Computed values

YTiO3 (Pm-3m) was studied in SCAN, where its density of states N(E) averaged over approximately E_F ± 0.2 eV equals 0.371 states/eV per atom.
ordered Hg0.2Mg0.8S0.6Se0.4 (R3m) was studied in MACE-MPA-0 (machine-learned potential) (remark: without LO-TO splitting), where its highest optical phonon frequency at Γ equals 360 cm⁻¹.